Q: What does LDA+U give for a free-standing 2D crystal of H2CrO2 in Cmc2_1, No. 36 (layer count 2) (remark: not the ground state)?
A: The E_vac − E_CBM is 2.23 eV.

Q: What does DFT (PBEsol) give for the point defect V_P^{×} in SrSnP in P4/nmm, No. 129 (relative to the pure elements, supercell of 24 atoms)?
A: The E_form is 1.07 eV.

Q: What does rev-vdW-DF2 give for a free-standing 2D crystal of HfZrS4 in C2/m, No. 12 (layer count 2)?
A: The VBM depth below vacuum is 6.57 eV.

Task: estimate the DFT-LDA result for the point defect Ge_In in In2GaAl3As6 in C2/m, No. 12 (1 out of 6).
Answer: near-Fermi-level density of states (DOS, window half-width ≈ 0.4 eV) 0.377 states/eV per atom

Q: What does DFT (PBE) give for the point defect S_Cd^{×} (site 3 of 3) in MgCd3Zn2S6 in P1, No. 1 (relative to the pure elements, supercell of 24 atoms)?
A: The E_form is 3.66 eV.

Task: estimate the DFT (PBE) result for the (010) HfTiN2 surface in C2/m, No. 12 (4.6 Å thick layer) (remark: doubtful: it includes the strain energy of another functional's geometry).
Answer: surface energy 2.86 J/m²

Q: What does r2SCAN meta-GGA give for zinc-blende GaP in F-43m (remark: doubtful: it includes the strain energy of another functional's geometry)?
A: The formation energy from the elements is -0.51 eV per atom.
Measurements on it find a formation enthalpy of -102.5 kJ/mol (zincblende, 300 K).

Task: estimate the LAK result for the point defect V_Al^{×} (site 2 of 2) in rhombohedral Al4C3 (28 atoms per supercell) (remark: doubtful).
Answer: total spin moment m_s of the cell 0.366 μB and maximum local spin moment 0.196 μB